Computed values

When the RhPd5(110) surface in P4/mmm (thickness t = 3.9 Å) is calculated with DFT-PBEsol, the vacuum work function is 5.25 eV.